When monoclinic O6 Sn2 V1 (C2/m, monoclinic) is calculated with HSE06 hybrid DFT, the atomic volume is 11.7 Å^3/atom.
When rhombohedral Cr9 Mo2 W2 (R3m, rhombohedral) is calculated with HSE06 hybrid DFT, the atomic volume is 12.7 Å^3/atom.